Relaxed structures from a DFT study of interstitial Pd in Ga3AlAs4 (P-43m)

They can include metastable forms and reference structures, such as a clean host or a free molecule. Learned potentials proposed many of the starting structures, and made any amorphous part.

A periodic cell (Al6As24Ga18Pd), relaxed in r2SCAN with forces of up to 0.18 eV/Å left:
49
Lattice="-5.6712 -5.6712 5.6712 -5.6712 5.6712 5.6712 -5.6712 0 -11.3425" pbc="T T T"
Ga -8.499 -0.012 -8.503
As -9.875 -1.435 -7.079
As -7.091 1.389 -7.073
Ga -8.51 -2.868 -5.651
Al -5.694 -0.034 -5.657
Ga -8.51 2.818 -5.678
Al -11.356 5.634 -5.653
Al -11.292 0.046 -5.596
As -4.291 1.408 -4.268
As -9.948 -4.279 -4.25
As -7.089 -1.458 -4.235
As -12.784 -1.432 -4.181
As -9.889 1.43 -4.2
As -12.765 4.227 -4.234
Ga -2.897 -0.034 -2.871
Ga -5.72 2.819 -2.86
Ga -11.354 -2.869 -2.824
Ga -14.197 -0.01 -2.792
Ga -8.501 -0.044 -2.816
Ga -11.359 2.816 -2.804
As -9.95 -1.437 -1.417
As -4.284 -1.444 -1.421
As -12.757 1.39 -1.388
As -7.104 1.4 -1.421
As -9.942 4.227 -1.393
Ga -8.541 -2.862 -0.026
Al -11.334 -0.018 0.023
Al -5.701 -0.025 -0.019
Ga -8.528 2.79 0.009
As -7.102 -1.461 1.375
As -12.786 -1.421 1.403
As -7.119 4.231 1.408
As -9.899 1.357 1.46
As -4.325 1.356 1.469
Ga -5.64 -2.936 2.714
Ga -14.209 -0.034 2.839
Ga -11.348 2.782 2.84
Ga -5.706 2.843 2.848
Ga -8.469 -0.081 2.9
As -7.124 -4.376 4.249
As -12.791 1.387 4.248
As -9.99 -1.467 4.262
As -7.072 1.414 4.284
As -4.272 4.231 4.27
Pd -6.718 -1.845 4.627
Ga -8.634 -2.926 5.723
Al -11.387 -0.031 5.657
Ga -8.504 2.843 5.657
As -9.889 1.349 7.032

A periodic cell (Al12As48Ga36Pd), relaxed in r2SCAN:
97
Lattice="5.6712 11.3425 5.6712 5.6712 5.6712 -11.3425 -5.6712 11.3425 -5.6712" pbc="T T T"
As 1.34 18.527 -15.518
Ga -0.007 14.185 -14.176
As 1.411 15.606 -12.767
As 4.238 24.091 -12.755
As 4.255 12.737 -12.734
Ga 2.846 14.195 -11.355
Al 0.005 17.032 -11.354
Ga 2.841 8.507 -11.348
Al 0 11.346 -11.346
Al 5.675 11.328 -11.324
Al 5.671 17.022 -11.34
Ga 2.844 19.853 -11.336
As 1.425 12.775 -9.953
As -1.422 15.619 -9.952
As 4.228 9.945 -9.917
As 7.083 12.768 -9.927
As 4.257 15.61 -9.925
As 1.416 18.441 -9.928
As 4.257 21.282 -9.924
As 7.082 24.124 -9.927
Ga 0.06 14.249 -8.579
Ga 2.839 5.682 -8.515
Ga 0.009 8.512 -8.512
Ga -2.832 11.348 -8.514
Ga 8.496 11.339 -8.51
Ga 2.817 11.366 -8.497
Ga 5.672 14.187 -8.501
Ga 2.851 17.037 -8.506
Ga 8.512 17.029 -8.497
Ga 5.68 19.862 -8.507
Ga 2.837 22.697 -8.505
Ga 5.598 8.583 -8.426
As -1.354 12.847 -7.161
As 4.228 7.102 -7.068
As 1.402 9.943 -7.088
As 7.091 9.95 -7.061
As 4.257 12.768 -7.084
As 1.437 15.614 -7.096
As 7.09 15.61 -7.089
As 4.268 18.449 -7.086
As 1.414 21.279 -7.093
As 7.094 21.281 -7.091
As 4.255 24.109 -7.084
Al -0.001 5.68 -5.676
Ga -2.83 8.521 -5.669
Ga 2.817 8.529 -5.658
Al -5.633 11.346 -5.664
Al -0.041 11.342 -5.672
Al 5.672 11.363 -5.653
Ga -2.839 14.19 -5.666
Ga 2.832 14.176 -5.667
Ga 8.513 14.193 -5.668
Al -0.004 17 -5.684
Al 5.67 17.018 -5.669
Ga 2.837 19.859 -5.674
Pd -2.836 11.342 -5.65
As 1.429 7.077 -4.255
As 1.392 12.765 -4.266
As 4.248 15.605 -4.254
As 9.934 15.612 -4.256
As 1.42 18.413 -4.284
As 7.089 18.439 -4.265
As 4.261 21.271 -4.258
As -1.338 9.857 -4.164
As 4.25 9.942 -4.25
As 7.09 12.783 -4.249
As -1.413 15.602 -4.247
Ga -0.06 19.781 -2.904
Ga -0.011 2.85 -2.84
Ga -2.839 5.684 -2.842
Ga 2.848 5.668 -2.832
Ga 0.067 8.431 -2.757
Ga 5.67 8.513 -2.836
Ga -2.834 11.352 -2.833
Ga 2.829 11.361 -2.841
Ga 0.013 14.192 -2.826
Ga 5.67 14.19 -2.831
Ga 2.843 17.028 -2.829
As 1.347 21.209 -1.502
As 1.413 4.262 -1.424
As 4.256 7.094 -1.413
As 1.428 9.941 -1.408
As -1.409 12.774 -1.419
As 4.255 12.768 -1.416
As 1.424 15.616 -1.413
As 7.09 15.612 -1.423
As 4.263 18.451 -1.418
Ga 2.836 8.509 0.003
Al 5.675 11.351 0
Ga 2.838 14.186 0.002
Ga 8.5 14.178 -0.004
Al 0.007 17.023 0.005
As 4.244 9.941 1.408
As 1.416 12.769 1.415
As 7.079 12.774 1.421
As 4.25 15.616 1.41
As 4.277 12.763 4.263

A periodic cell (Al6As24Ga18Pd, charge -1, atomic moments summing to 0.5 μB), relaxed in r2SCAN:
49
Lattice="-5.6712 -5.6712 5.6712 -5.6712 5.6712 5.6712 -5.6712 0 -11.3425" pbc="T T T"
Ga -8.474 -0.01 -8.518
As -7.103 1.435 -7.076
Ga -8.517 -2.812 -5.672
Al -11.33 0.013 -5.673
Al -5.673 0.01 -5.683
Ga -8.494 2.884 -5.665
As -7.084 -1.397 -4.256
As -9.913 1.439 -4.271
As -4.198 1.371 -4.264
As -9.99 -4.135 -4.191
As -12.767 -1.358 -4.238
Ga -11.313 2.91 -2.896
Ga -5.662 -2.822 -2.843
Ga -8.529 -0.008 -2.845
Ga -2.782 -0.016 -2.828
Ga -11.397 -2.723 -2.749
Ga -5.553 2.667 -2.706
As -12.734 1.486 -1.467
As -9.915 4.306 -1.453
As -7.085 -4.239 -1.434
As -9.94 -1.358 -1.356
As -4.24 -1.418 -1.431
As -7.114 1.365 -1.375
Ga -8.505 -2.832 -0.009
Al -16.916 0.022 -0.026
Al -11.439 0.001 0.037
Al -5.663 -0.029 -0.004
Ga -8.54 2.846 -0.032
Pd -14.198 -0.173 0.1
As -7.093 -1.417 1.413
As -1.387 -1.373 1.355
As -9.959 1.428 1.394
As -4.219 1.372 1.371
As -7.089 4.228 1.376
As -12.607 -1.549 1.556
Ga -5.744 2.697 2.726
Ga -5.682 -2.823 2.832
Ga -14.143 0.009 2.776
Ga -8.546 -0.003 2.805
As -4.355 4.167 4.129
As -4.254 -1.394 4.237
As -7.127 1.379 4.249
As -7.054 -4.251 4.264
As -9.901 -1.431 4.284
Ga -8.463 -2.831 5.688
Al -11.345 0.011 5.66
Ga -8.498 2.844 5.66
As -9.939 1.446 7.075
Ga -8.55 0.022 8.524

A periodic cell (Al6As24Ga18Pd, charge -1, atomic moments summing to 0.4 μB), relaxed in r2SCAN:
49
Lattice="-5.6712 -5.6712 5.6712 -5.6712 5.6712 5.6712 -5.6712 0 -11.3425" pbc="T T T"
As -7.042 1.363 -7.175
Ga -8.453 2.778 -5.829
Ga -8.514 -2.795 -5.702
Al -5.671 0.016 -5.662
Al -11.245 5.574 -5.595
As -9.899 -4.2 -4.262
As -7.075 -1.421 -4.279
As -9.945 1.31 -4.293
Pd -9.464 3.811 -3.831
Ga -11.329 -2.79 -2.87
Ga -8.508 -0.042 -2.865
Ga -2.795 0.002 -2.837
Ga -11.477 2.811 -2.81
As -4.259 -1.413 -1.46
As -7.092 1.405 -1.454
As -7.028 -4.218 -1.39
As -9.913 -1.421 -1.422
As -12.806 1.37 -1.408
As -9.947 4.262 -1.344
Ga -8.504 -2.837 0.006
Al -11.314 0.014 -0.036
Al -5.68 -0.004 -0.034
Ga -8.495 2.816 -0.022
As -9.893 -4.264 1.423
As -12.651 -1.415 1.375
As -7.078 -1.427 1.407
As -1.483 -1.44 1.384
As -9.907 1.41 1.398
As -4.271 1.41 1.378
As -7.086 4.241 1.385
Ga -11.316 -2.851 2.822
Ga -5.681 -2.873 2.821
Ga -8.509 -0.011 2.816
Ga -2.872 -0.019 2.789
Ga -11.32 2.832 2.793
Ga -5.687 2.82 2.783
Ga -14.115 0.116 2.862
As -9.903 -1.442 4.245
As -4.27 -1.42 4.216
As -7.104 1.423 4.219
As -4.253 4.227 4.181
As -7.029 -4.307 4.287
Ga -8.492 -2.879 5.643
Al -5.703 -0.021 5.622
Ga -8.547 2.821 5.62
Al -11.318 -0.023 5.661
As -7.1 -1.423 7.057
As -9.931 1.411 7.06
Ga -8.521 -0.021 8.46

A periodic cell (Al6As24Ga18Pd, charge -2), relaxed in r2SCAN:
49
Lattice="-5.6712 -5.6712 5.6712 -5.6712 5.6712 5.6712 -5.6712 0 -11.3425" pbc="T T T"
As -7.091 -1.43 -9.891
As -9.863 -1.417 -7.069
As -7.095 1.388 -7.072
As -9.932 4.23 -7.07
Ga -8.499 -2.877 -5.651
Al -5.696 -0.025 -5.658
Ga -8.51 2.791 -5.67
Al -11.337 0.044 -5.634
As -9.961 -4.276 -4.259
As -4.297 1.405 -4.265
As -7.085 -1.463 -4.232
As -12.79 -1.423 -4.178
As -9.908 1.419 -4.214
Ga -2.897 -0.066 -2.867
Ga -5.749 2.812 -2.873
Ga -11.363 -2.876 -2.824
Ga -14.182 -0.014 -2.779
Ga -8.509 -0.026 -2.815
Ga -11.347 2.802 -2.805
As -9.958 -1.441 -1.424
As -4.302 -1.433 -1.406
As -12.731 1.399 -1.371
As -7.12 1.406 -1.417
As -9.938 4.224 -1.396
Ga -8.56 -2.874 -0.047
Al -11.305 0.008 0.041
Al -5.705 -0.024 -0.017
Ga -8.556 2.771 0.025
As -7.106 -1.472 1.327
As -12.789 -1.422 1.387
As -7.12 4.243 1.39
As -9.849 1.308 1.51
As -4.331 1.358 1.471
Ga -5.624 -2.898 2.687
Ga -14.205 -0.014 2.831
Ga -2.84 -0.008 2.834
Ga -11.328 2.769 2.817
Ga -5.705 2.897 2.841
Ga -8.342 -0.203 3.014
As -7.132 -4.404 4.234
As -10.046 -1.457 4.248
As -12.788 1.399 4.236
As -7.063 1.478 4.291
Pd -6.713 -1.888 4.628
Ga -8.677 -2.876 5.721
Al -11.386 -0.019 5.664
Ga -8.501 2.893 5.665
Al -5.704 5.615 5.666
As -9.867 1.344 7.034

A periodic cell (Al6As24Ga18Pd, charge -1, atomic moments summing to 0.4 μB), relaxed in r2SCAN with forces of up to 0.15 eV/Å left:
49
Lattice="-5.6712 -5.6712 5.6712 -5.6712 5.6712 5.6712 -5.6712 0 -11.3425" pbc="T T T"
Ga -8.505 -0.016 -8.505
As -9.87 -1.427 -7.068
As -7.093 1.385 -7.073
As -9.937 4.231 -7.07
Ga -8.505 -2.877 -5.651
Al -5.693 -0.026 -5.657
Ga -8.505 2.809 -5.676
Al -11.303 0.05 -5.606
As -9.956 -4.28 -4.257
As -4.292 1.404 -4.266
As -7.088 -1.458 -4.237
As -12.78 -1.433 -4.187
As -9.895 1.434 -4.202
As -12.762 4.229 -4.229
Ga -2.897 -0.051 -2.867
Ga -5.73 2.814 -2.866
Ga -11.356 -2.876 -2.823
Ga -14.191 -0.018 -2.797
Ga -8.504 -0.032 -2.817
Ga -11.357 2.809 -2.8
As -9.952 -1.439 -1.419
As -4.294 -1.441 -1.414
As -12.751 1.387 -1.383
As -7.108 1.402 -1.416
As -9.941 4.231 -1.395
Ga -8.547 -2.866 -0.028
Al -11.319 -0.002 0.027
Al -5.704 -0.031 -0.014
Ga -8.539 2.788 0.011
As -7.105 -1.464 1.368
As -12.781 -1.417 1.394
As -7.121 4.236 1.399
As -9.883 1.348 1.477
As -4.331 1.352 1.474
Ga -5.628 -2.92 2.712
Ga -14.207 -0.02 2.834
Ga -11.346 2.781 2.832
Ga -5.71 2.866 2.85
Ga -8.445 -0.115 2.923
As -7.125 -4.38 4.243
As -12.788 1.392 4.246
As -10.008 -1.467 4.257
As -7.071 1.425 4.285
Pd -6.711 -1.853 4.635
Ga -8.649 -2.911 5.725
Al -11.386 -0.033 5.658
Ga -8.502 2.861 5.659
Al -5.695 5.623 5.678
As -9.881 1.342 7.029

A periodic cell (Al6As24Ga18Pd), relaxed in r2SCAN:
49
Lattice="-5.6712 -5.6712 5.6712 -5.6712 5.6712 5.6712 -5.6712 0 -11.3425" pbc="T T T"
Ga -8.495 -0.011 -8.511
As -7.102 1.415 -7.075
Ga -8.507 -2.833 -5.673
Al -11.333 0.002 -5.679
Al -5.672 0.001 -5.67
Ga -8.502 2.856 -5.674
As -7.082 -1.416 -4.255
As -9.91 1.421 -4.271
As -4.221 1.389 -4.263
As -9.989 -4.165 -4.185
Ga -11.289 2.903 -2.911
Ga -11.402 -2.759 -2.752
Ga -5.661 -2.827 -2.838
Ga -8.513 -0.009 -2.845
Ga -2.806 -0.011 -2.83
Ga -5.588 2.728 -2.742
As -12.705 1.488 -1.485
As -7.081 -4.242 -1.427
As -9.93 -1.378 -1.38
As -4.242 -1.416 -1.424
As -7.108 1.381 -1.387
As -9.916 4.279 -1.429
Ga -8.505 -2.832 -0.009
Pd -14.179 -0.061 0.031
Al -16.955 0.017 -0.019
Al -11.397 0.01 0.021
Al -5.667 -0.028 -0.001
Ga -8.529 2.839 -0.015
As -7.095 -1.418 1.417
As -1.403 -1.384 1.375
As -9.942 1.42 1.407
As -4.228 1.387 1.384
As -7.094 4.254 1.385
As -12.659 -1.511 1.515
Ga -5.741 2.737 2.746
Ga -5.677 -2.827 2.833
Ga -14.155 0.009 2.815
Ga -8.53 -0.008 2.819
As -4.253 -1.415 4.246
As -4.335 4.177 4.155
As -7.066 -4.255 4.256
As -9.909 -1.415 4.278
As -7.113 1.389 4.256
Ga -8.477 -2.833 5.677
Al -11.34 0.014 5.667
Ga -8.503 2.84 5.669
As -7.09 -1.39 7.091
As -9.931 1.434 7.088
Ga -8.526 0.011 8.51

A periodic cell (Al6As24Ga18Pd), relaxed in r2SCAN with forces of up to 0.14 eV/Å left:
49
Lattice="-5.6712 -5.6712 5.6712 -5.6712 5.6712 5.6712 -5.6712 0 -11.3425" pbc="T T T"
As -7.112 1.405 -7.117
Ga -8.565 -2.799 -5.721
Al -5.688 0.017 -5.689
Ga -8.536 2.8 -5.692
As -9.976 -4.271 -4.269
As -7.105 -1.374 -4.268
As -9.96 1.406 -4.267
As -4.258 1.405 -4.265
Ga -11.38 -2.846 -2.862
Ga -2.834 -0.009 -2.864
Ga -11.37 2.828 -2.858
Ga -5.645 -2.796 -2.81
Ga -8.526 0.016 -2.845
Ga -5.678 2.802 -2.84
As -9.913 -1.46 -1.465
As -12.768 1.39 -1.454
As -4.239 -1.398 -1.403
As -7.101 1.405 -1.412
As -9.966 4.22 -1.4
Al -11.31 -0.069 -0.056
Ga -8.516 -2.848 -0.004
Al -5.691 -0.004 0.002
Ga -8.507 2.827 -0.002
As -12.767 -1.479 1.394
As -7.098 -1.428 1.406
As -1.439 -1.425 1.397
Pd -12.737 1.384 1.371
As -9.913 1.392 1.401
As -4.271 1.41 1.404
As -7.087 4.241 1.408
Ga -5.692 -2.858 2.811
Ga -8.512 -0.021 2.834
Ga -2.849 -0.007 2.807
Ga -5.684 2.82 2.828
Ga -14.233 -0.065 2.853
As -7.106 -4.265 4.235
As -9.941 -1.433 4.24
As -4.301 -1.401 4.217
As -7.101 1.407 4.246
As -4.274 4.237 4.246
As -12.778 1.397 4.268
Al -5.698 5.655 5.647
Ga -8.528 -2.853 5.651
Al -11.35 -0.019 5.658
Al -5.705 -0.007 5.67
Ga -8.518 2.813 5.668
As -7.121 -1.431 7.067
As -9.943 1.4 7.074
Ga -8.535 -0.023 8.492

A periodic cell (Al12As48Ga36Pd), relaxed in r2SCAN:
97
Lattice="5.6712 11.3425 5.6712 5.6712 5.6712 -11.3425 -5.6712 11.3425 -5.6712" pbc="T T T"
Ga 2.801 11.362 -14.162
Ga 0.005 14.168 -14.175
Ga 2.838 16.998 -14.173
As 1.421 15.582 -12.752
As 4.258 18.409 -12.754
As 4.247 12.748 -12.747
Ga 2.846 8.495 -11.342
Al 0.006 11.33 -11.335
Ga -2.818 14.168 -11.336
Ga 2.836 14.164 -11.329
Al 0.005 17.003 -11.344
Al 5.665 16.985 -11.338
Ga 2.842 19.83 -11.341
Al 5.661 22.676 -11.34
As 4.266 9.91 -9.924
As 1.42 12.742 -9.916
As -1.403 15.588 -9.92
As 4.254 15.58 -9.916
As 1.422 18.415 -9.925
As 7.058 18.363 -9.859
As 4.263 21.246 -9.924
Ga 2.855 5.689 -8.545
Ga 0 8.512 -8.508
Ga 5.689 8.49 -8.51
Ga 2.845 11.324 -8.506
Ga 0.001 14.166 -8.506
Ga 5.679 14.158 -8.507
Ga 2.837 16.999 -8.501
Ga 0.007 19.835 -8.504
Ga 5.665 19.844 -8.483
Ga 2.864 22.64 -8.473
As 4.27 7.077 -7.099
As 1.427 9.914 -7.085
As 7.101 9.909 -7.093
As -1.417 12.745 -7.092
As 4.264 12.74 -7.089
As 1.409 15.587 -7.092
As 7.094 15.572 -7.081
As 4.253 18.417 -7.084
As 1.428 21.231 -7.069
As 7.087 21.257 -7.073
As 4.27 24.088 -7.081
Ga -2.83 8.516 -5.671
Ga 2.86 8.497 -5.679
Al -0.003 11.325 -5.679
Al 5.678 11.315 -5.683
Ga -2.828 14.163 -5.669
Ga 2.828 14.162 -5.695
Ga 8.534 14.168 -5.679
Al 5.678 17.005 -5.686
Al 0.067 5.734 -5.609
Al 0.024 17.002 -5.648
Ga 2.845 19.817 -5.647
As 4.267 9.911 -4.261
As -4.243 12.741 -4.256
As 7.155 12.69 -4.285
As 1.403 12.753 -4.273
As -1.415 15.584 -4.261
As 4.269 15.565 -4.301
As 9.942 15.586 -4.26
As 7.078 18.432 -4.265
As 4.255 21.267 -4.255
As 1.469 7.112 -4.206
As -1.407 9.916 -4.244
As 1.457 18.386 -4.216
Ga 5.73 14.093 -2.951
Ga 2.8 11.308 -2.874
Ga 0.009 2.823 -2.82
Ga 2.865 5.653 -2.809
Ga -0.003 8.494 -2.813
Ga -0.016 14.158 -2.843
Ga -2.83 17 -2.841
Ga 2.891 16.952 -2.785
Ga 0.026 19.818 -2.83
Ga 2.832 22.682 -2.844
As 1.428 4.241 -1.405
As 4.28 7.075 -1.395
As 1.415 9.91 -1.407
As 4.237 12.639 -1.434
As 1.378 15.564 -1.404
As 7.176 15.613 -1.422
As -1.411 18.415 -1.423
As 4.282 18.447 -1.39
As 1.421 21.265 -1.421
Pd 4.65 15.181 -1.03
Al 0.002 5.657 -0.001
Ga 2.844 8.492 0.005
Al 5.681 11.31 0.004
Al 0.012 22.67 0
Ga 2.728 14.094 0.063
As 1.42 7.072 1.415
As 4.277 9.891 1.424
As 7.081 12.758 1.407
As 1.411 18.433 1.402
As 4.254 15.613 1.502
Ga 2.87 11.296 2.86
As 4.265 12.742 4.265

A periodic cell (Al12As48Ga36Pd, charge +1, atomic moments summing to 0.7 μB), relaxed in r2SCAN:
97
Lattice="5.6712 11.3425 5.6712 5.6712 5.6712 -11.3425 -5.6712 11.3425 -5.6712" pbc="T T T"
As 1.323 18.431 -15.596
Ga 2.729 16.952 -14.148
As 4.24 12.766 -12.758
As 4.252 24.101 -12.756
As 1.37 15.555 -12.722
Ga 2.825 19.869 -11.359
Al 5.657 11.361 -11.336
Ga 2.836 14.169 -11.32
Al -0.011 17.015 -11.319
Al 5.666 22.699 -11.333
As 4.246 9.933 -9.938
As 1.399 12.757 -9.914
As -1.427 15.588 -9.914
As 4.262 15.602 -9.937
As 1.433 18.428 -9.936
As 4.258 21.266 -9.934
As 7.09 24.106 -9.919
Ga 5.626 8.519 -8.487
Ga 8.497 11.346 -8.494
Ga 2.846 11.355 -8.52
Ga 0.014 14.2 -8.487
Ga 5.685 14.181 -8.52
Ga 2.857 17.025 -8.513
Ga 0.016 19.846 -8.513
Ga 5.67 19.85 -8.509
Ga 2.83 22.676 -8.514
Ga 8.502 22.682 -8.504
Ga 5.643 25.502 -8.516
As 4.247 7.073 -7.072
As 1.457 9.892 -7.123
As 7.07 9.93 -7.094
As -1.417 12.757 -7.071
As 4.272 12.761 -7.106
As 1.444 15.608 -7.088
As 7.089 15.595 -7.096
As 4.262 18.435 -7.083
As 9.903 18.43 -7.104
As 1.418 21.266 -7.088
As 7.079 21.272 -7.088
As 4.242 24.09 -7.089
Al -0.002 5.671 -5.669
Ga 2.844 8.495 -5.658
Al 0.091 11.287 -5.706
Al 5.668 11.347 -5.671
Ga -2.942 14.238 -5.702
Ga 2.882 14.195 -5.689
Ga 8.493 14.17 -5.673
Al 0.016 17.015 -5.69
Al 5.686 17.017 -5.679
Al 11.296 16.998 -5.69
Ga 2.836 19.851 -5.673
Ga 8.499 19.852 -5.678
Al 5.663 22.685 -5.671
As 1.405 7.095 -4.253
As -1.416 9.906 -4.263
As 4.268 9.916 -4.257
Pd -1.391 12.74 -4.278
As 1.5 12.755 -4.262
As 7.083 12.754 -4.254
As -1.412 15.618 -4.255
As 4.278 15.608 -4.254
As 9.907 15.588 -4.255
As 1.417 18.427 -4.259
As 7.095 18.427 -4.258
As 4.252 21.273 -4.249
Ga 2.859 17.03 -2.852
Ga 5.67 19.841 -2.852
Ga 2.841 5.689 -2.846
Ga 0.011 8.508 -2.812
Ga 2.878 11.326 -2.818
Ga 0.107 14.235 -2.799
Ga 5.677 14.177 -2.833
Ga 8.502 17.009 -2.831
Ga -0.009 19.836 -2.845
Ga 2.816 22.662 -2.819
As 1.373 4.292 -1.455
As 4.265 7.088 -1.426
As 1.44 9.92 -1.417
As -1.42 12.76 -1.434
As 4.275 12.76 -1.401
As 1.464 15.638 -1.382
As 7.084 15.599 -1.412
As 4.264 18.436 -1.417
As 1.389 21.258 -1.414
Ga 2.853 8.5 0.002
Al 0.012 11.329 -0.022
Al 5.688 11.338 0.011
Ga 2.851 14.166 0.015
Ga 8.505 14.176 -0.004
Ga 2.818 19.843 -0.022
As 1.426 7.085 1.408
As 4.26 9.926 1.413
As 1.403 12.76 1.404
As 7.101 12.761 1.428
As 4.253 15.602 1.418
Ga 2.824 11.336 2.819
Ga 5.652 14.164 2.821

A periodic cell (Al6As24Ga18Pd), relaxed in r2SCAN with forces of up to 0.11 eV/Å left:
49
Lattice="-5.6712 -5.6712 5.6712 -5.6712 5.6712 5.6712 -5.6712 0 -11.3425" pbc="T T T"
Ga -8.472 -0.019 -8.499
As -9.894 -1.433 -7.087
As -7.05 1.394 -7.082
As -9.901 4.198 -7.052
Ga -8.488 -2.853 -5.672
Al -11.31 -0.024 -5.662
Al -5.639 -0.027 -5.673
Al -11.306 5.647 -5.66
Ga -8.471 2.789 -5.647
As -9.878 -4.289 -4.251
As -12.709 -1.473 -4.263
As -7.079 -1.423 -4.268
As -9.9 1.388 -4.239
As -12.726 4.239 -4.245
Ga -2.71 0.049 -2.906
Ga -11.301 -2.881 -2.843
Ga -8.478 -0.019 -2.829
Ga -11.303 2.824 -2.837
Ga -5.64 2.795 -2.837
Ga -14.03 -0.124 -2.708
As -4.158 -1.367 -1.536
As -9.915 -1.429 -1.436
As -12.69 1.417 -1.377
As -7.046 1.377 -1.413
As -9.887 4.228 -1.404
Ga -8.502 -2.818 0.001
Al -5.644 -0.052 0.002
Al -11.296 -0.027 0.021
Ga -8.466 2.796 -0.006
Pd -5.367 -2.63 0.293
As -9.894 -4.272 1.398
As -12.719 -1.448 1.42
As -9.894 1.402 1.423
As -4.226 1.373 1.417
As -7.035 4.221 1.391
As -7.194 -1.357 1.479
Ga -5.624 -2.853 2.838
Ga -14.133 -0.034 2.845
Ga -5.63 2.807 2.823
Ga -11.306 2.855 2.804
Ga -8.543 0.057 2.948
As -7.029 -4.257 4.264
As -9.921 -1.454 4.274
As -12.713 1.426 4.26
As -7.04 1.426 4.287
Ga -8.491 -2.871 5.677
Al -11.286 -0.006 5.691
Ga -8.475 2.811 5.705
As -9.79 1.237 7.192

A periodic cell (Al12As48Ga36Pd), relaxed in r2SCAN:
97
Lattice="5.6712 11.3425 5.6712 5.6712 5.6712 -11.3425 -5.6712 11.3425 -5.6712" pbc="T T T"
Al 0.005 17.019 -16.99
As 1.416 18.451 -15.586
Ga 2.832 11.356 -14.165
Ga 0.001 14.2 -14.169
Ga 2.834 17.04 -14.156
As 4.249 24.113 -12.756
As 4.247 12.773 -12.744
As 1.412 15.62 -12.749
As 4.25 18.463 -12.739
Ga 2.833 8.518 -11.319
Al 0.022 11.347 -11.306
Al 5.669 11.35 -11.336
Ga 2.828 14.196 -11.332
Al -0.007 17.029 -11.332
Al 5.662 17.03 -11.331
Ga 2.824 19.873 -11.324
Al 5.653 22.702 -11.315
As 4.253 9.946 -9.91
As 1.423 12.779 -9.903
As -1.424 15.62 -9.915
As 4.233 15.626 -9.924
As 1.403 18.454 -9.919
As 4.277 21.258 -9.902
As 7.079 24.119 -9.913
Ga 2.829 5.684 -8.498
Ga 0.008 8.517 -8.499
Ga 5.668 8.517 -8.492
Ga -2.84 11.355 -8.495
Ga 2.838 11.356 -8.484
Ga 8.503 11.355 -8.502
Ga -0.011 14.194 -8.497
Ga 5.681 14.213 -8.531
Ga 2.827 17.043 -8.497
Ga 5.689 19.839 -8.484
Ga 2.948 22.607 -8.376
As 7.145 15.689 -7.207
As 4.246 7.104 -7.076
As 1.413 9.944 -7.072
As 7.081 9.948 -7.087
As -1.42 12.77 -7.079
As 4.259 12.801 -7.06
As 1.397 15.629 -7.097
As 4.258 18.439 -7.071
As 1.424 21.256 -7.051
As 7.092 21.28 -7.073
As 4.293 24.13 -7.037
Ga 2.831 2.856 -5.657
Ga 2.834 8.522 -5.654
Al -0.01 11.352 -5.656
Ga -2.834 14.19 -5.661
Ga 8.514 14.169 -5.653
Al -0.009 17.025 -5.659
Al 5.661 17 -5.662
Al 0.005 5.676 -5.65
Ga -2.838 8.531 -5.639
Al 5.697 11.36 -5.631
Ga 2.789 14.22 -5.644
Ga 2.844 19.838 -5.637
Pd 5.944 14.424 -5.368
As 7.077 18.434 -4.254
As 1.412 7.106 -4.242
As -1.425 9.952 -4.229
As 4.243 9.953 -4.246
As 1.4 12.766 -4.24
As -1.423 15.613 -4.248
As 9.914 15.61 -4.247
As 4.11 15.695 -4.18
As 1.397 18.449 -4.236
As 4.255 21.281 -4.238
As 7.188 12.618 -4.141
Ga 0.016 2.862 -2.826
Ga 2.841 5.697 -2.819
Ga -0.007 8.517 -2.82
Ga 5.667 8.531 -2.828
Ga 2.825 11.355 -2.821
Ga -0.009 14.194 -2.829
Ga 5.673 14.178 -2.812
Ga -0.012 19.871 -2.821
Ga 2.765 17.107 -2.719
As 1.425 4.279 -1.408
As 4.258 7.116 -1.402
As 1.403 9.946 -1.406
As 4.247 12.773 -1.411
As 1.387 15.612 -1.385
As 7.083 15.613 -1.409
As 4.27 18.47 -1.372
As 1.414 21.285 -1.402
Ga 2.828 8.526 0.007
Al 5.684 11.362 -0.005
Ga 2.839 14.196 0.004
As 1.414 7.097 1.411
As 4.27 9.946 1.403
As 1.422 12.777 1.414
As 7.086 12.777 1.421
As 4.251 15.613 1.429
Ga 2.93 11.433 2.788
As 4.287 12.799 4.284

A periodic cell (Al6As24Ga18Pd, charge +2, net moment 2 μB), relaxed in HSE06:
49
Lattice="-5.6712 -5.6712 5.6712 -5.6712 5.6712 5.6712 -5.6712 0 -11.3425" pbc="T T T"
As -7.105 1.403 -7.095
Ga -8.641 -2.761 -5.786
Al -5.684 0.003 -5.68
Ga -8.555 2.821 -5.716
As -9.948 -4.272 -4.269
As -7.102 -1.443 -4.27
As -9.945 1.403 -4.268
As -4.263 1.402 -4.268
Ga -8.529 -0.005 -2.853
Ga -2.82 0.007 -2.858
Ga -11.354 2.822 -2.856
Ga -11.377 -2.847 -2.843
Ga -5.65 2.823 -2.826
Ga -5.568 -2.756 -2.747
As -9.9 -1.469 -1.476
As -4.201 -1.36 -1.368
As -12.803 1.404 -1.434
As -7.102 1.404 -1.444
As -9.99 4.197 -1.378
Al -11.286 -0.087 -0.097
Ga -8.525 -2.851 -0.012
Al -5.696 0.009 0
Ga -8.501 2.824 -0.025
As -12.772 -1.43 1.399
As -7.111 -1.426 1.386
Pd -12.751 1.402 1.387
As -9.937 1.403 1.409
As -4.271 1.416 1.403
As -7.106 4.241 1.399
Ga -5.711 -2.855 2.801
Ga -8.524 -0.055 2.845
Ga -2.847 0.006 2.807
Ga -5.698 2.81 2.812
Ga -14.273 -0.107 2.907
As -4.339 -1.363 4.18
As -12.747 1.404 4.242
As -7.122 1.412 4.228
As -4.293 4.224 4.231
As -7.085 -4.259 4.251
As -9.923 -1.449 4.256
Al -5.688 5.628 5.638
Ga -8.512 -2.862 5.666
Al -11.323 -0.047 5.663
Al -5.717 0.011 5.664
Ga -8.5 2.815 5.676
As -7.099 -1.429 7.076
As -9.942 1.414 7.075
As -7.097 4.246 7.091
Ga -8.563 -0.059 8.483
